Within PBE+D3(BJ), BiSe (P63/mmc) is found to have a N(E) within ~0.2 eV of EF of 0.513 states/eV per atom, a mean Fermi speed of 8.108 10⁵ m/s and an energy difference ΔE with respect to the P-3m1 phase of 154.7 meV per atom.
MoN2W (Imm2) (-0.5% axial strain in the [100] direction) was studied in PBEsol (remark: doubtful: the average over energy may be far from the value at the Fermi level itself, and can even change the other way), where its N(E) within ~0.2 eV of EF equals 0.420 states/eV per atom.
C3Nb2W (P-3m1) was studied in revPBE, where its N(E) within ~0.2 eV of EF equals 0.413 states/eV per atom.
Within PBE, TiW (Cmmm) (+1% (001) biaxial strain) is found to have a N(E) within ~0.2 eV of EF of 1.322 states/eV per atom and a mean Fermi speed of 4.175 10⁵ m/s.
Within r2SCAN, an atomically thin sheet of AsClTa is found to have a N(E) within ~0.2 eV of EF of 0.516 states/eV per atom.
CoRu (R-3m) (under +3.6% shear between [11-20] and [1-100]) was studied in PBEsol (remark: not the ground state), where its N(E) within ~0.2 eV of EF equals 1.377 states/eV per atom, its mean Fermi speed equals 4.048 10⁵ m/s, its degree of spin polarisation around EF equals -8.07 %, its largest atomic spin magnetic moment equals 0.912 μ_B, its strain energy per atom equals 8.632 meV per atom and its tangential stress equals 6.361 GPa.
S3Sb2 (Immm) was studied in PBEsol, where its N(E) within ~0.2 eV of EF equals 0.574 states/eV per atom.
NbNiYZn (Pm) was studied in r2SCAN, where its N(E) within ~0.2 eV of EF equals 0.945 states/eV per atom and its mean Fermi speed equals 2.038 10⁵ m/s.